Computed values

germanium monosulfide (space group No. 11), evaluated at temperature T = 300 K by r2SCAN+rVV10 -> lattice thermal conductivity along the a axis within a single 100 nm grain 2.4 W m-1 K-1, lattice contribution to the thermal conductivity along b within one grain of size 100 nm 6.3 W m-1 K-1, phonon thermal conductivity in the c direction inside one 100 nm grain 1.4 W m-1 K-1
molybdenum tribromide (space group No. 193), evaluated at temperature T = 300 K by r2SCAN+U+rVV10 -> lattice thermal conductivity along the a axis within a single 100 nm grain 0.59 W m-1 K-1, lattice contribution to the thermal conductivity along b within one grain of size 100 nm 0.59 W m-1 K-1, phonon thermal conductivity in the c direction inside one 100 nm grain 9.8 W m-1 K-1
iron chromite (space group No. 141), evaluated at temperature T = 600 K by r2SCAN+U -> lattice thermal conductivity along the a axis within a single 100 nm grain 5.7 W m-1 K-1, lattice contribution to the thermal conductivity along b within one grain of size 100 nm 5.7 W m-1 K-1, phonon thermal conductivity in the c direction inside one 100 nm grain 5.5 W m-1 K-1
La6TeO12 (space group No. 148), evaluated at temperature T = 600 K by r2SCAN meta-GGA -> lattice thermal conductivity along the a axis within a single 100 nm grain 1.9 W m-1 K-1, lattice contribution to the thermal conductivity along b within one grain of size 100 nm 1.9 W m-1 K-1, phonon thermal conductivity in the c direction inside one 100 nm grain 2.1 W m-1 K-1
BaSnP2O8 (space group No. 147), evaluated at temperature T = 300 K by r2SCAN meta-GGA -> lattice thermal conductivity along the a axis within a single 100 nm grain 2.3 W m-1 K-1, lattice contribution to the thermal conductivity along b within one grain of size 100 nm 2.3 W m-1 K-1, phonon thermal conductivity in the c direction inside one 100 nm grain 1.2 W m-1 K-1
Ag2ZnSiTe4 (space group I-4), at 300 K by r2SCAN+rVV10 -> lattice thermal conductivity along the a axis within a single 100 nm grain 0.79 W m-1 K-1, lattice contribution to the thermal conductivity along b within one grain of size 100 nm 0.79 W m-1 K-1, phonon thermal conductivity in the c direction inside one 100 nm grain 0.65 W m-1 K-1
CsPt(SO4)2 (space group P-1), at 300 K by r2SCAN meta-GGA -> lattice thermal conductivity along the a axis within a single 100 nm grain 2.4 W m-1 K-1, lattice contribution to the thermal conductivity along b within one grain of size 100 nm 0.55 W m-1 K-1, phonon thermal conductivity in the c direction inside one 100 nm grain 0.87 W m-1 K-1
magnesium dititanate (space group No. 63), evaluated at temperature T = 600 K by r2SCAN meta-GGA -> lattice thermal conductivity along the a axis within a single 100 nm grain 2.9 W m-1 K-1, lattice contribution to the thermal conductivity along b within one grain of size 100 nm 1.9 W m-1 K-1, phonon thermal conductivity in the c direction inside one 100 nm grain 2.3 W m-1 K-1
Ca3Ga2N4 (space group C2/m), at 300 K by r2SCAN meta-GGA -> lattice thermal conductivity along the a axis within a single 100 nm grain 4.8 W m-1 K-1, lattice contribution to the thermal conductivity along b within one grain of size 100 nm 8.2 W m-1 K-1, phonon thermal conductivity in the c direction inside one 100 nm grain 4.7 W m-1 K-1
SnGaBaH (space group No. 156), evaluated at temperature T = 300 K by r2SCAN meta-GGA -> lattice thermal conductivity along the a axis within a single 100 nm grain 6.0 W m-1 K-1, lattice contribution to the thermal conductivity along b within one grain of size 100 nm 6.0 W m-1 K-1, phonon thermal conductivity in the c direction inside one 100 nm grain 3.7 W m-1 K-1
Y2CBr2 (space group R-3m), at 300 K by r2SCAN+rVV10 -> lattice thermal conductivity along the a axis within a single 100 nm grain 6.6 W m-1 K-1, lattice contribution to the thermal conductivity along b within one grain of size 100 nm 6.6 W m-1 K-1, phonon thermal conductivity in the c direction inside one 100 nm grain 0.69 W m-1 K-1
mercury tungstate (space group No. 15), evaluated at temperature T = 300 K by r2SCAN meta-GGA -> lattice thermal conductivity along the a axis within a single 100 nm grain 3.1 W m-1 K-1, lattice contribution to the thermal conductivity along b within one grain of size 100 nm 1.2 W m-1 K-1, phonon thermal conductivity in the c direction inside one 100 nm grain 2.9 W m-1 K-1
In2SnTe (space group I-42d), at 600 K by r2SCAN+rVV10 -> lattice thermal conductivity along the a axis within a single 100 nm grain 1.1 W m-1 K-1, lattice contribution to the thermal conductivity along b within one grain of size 100 nm 1.1 W m-1 K-1, phonon thermal conductivity in the c direction inside one 100 nm grain 1.0 W m-1 K-1
AuAlTe (space group C2/m), at 600 K by r2SCAN+rVV10 (remark: metallic, and in good metals electrons carry most of the heat; the lattice part leaves out scattering by electrons, so may be too high) -> lattice thermal conductivity along the a axis within a single 100 nm grain 1.9 W m-1 K-1, lattice contribution to the thermal conductivity along b within one grain of size 100 nm 2.4 W m-1 K-1, phonon thermal conductivity in the c direction inside one 100 nm grain 0.93 W m-1 K-1
Ca4N2S (space group No. 63), evaluated at temperature T = 600 K by r2SCAN meta-GGA -> lattice thermal conductivity along the a axis within a single 100 nm grain 2.5 W m-1 K-1, lattice contribution to the thermal conductivity along b within one grain of size 100 nm 1.7 W m-1 K-1, phonon thermal conductivity in the c direction inside one 100 nm grain 1.8 W m-1 K-1
Nb3Tl2Br9 (space group No. 12), evaluated at temperature T = 600 K by r2SCAN+rVV10 -> lattice thermal conductivity along the a axis within a single 100 nm grain 0.27 W m-1 K-1, lattice contribution to the thermal conductivity along b within one grain of size 100 nm 0.21 W m-1 K-1, phonon thermal conductivity in the c direction inside one 100 nm grain 0.24 W m-1 K-1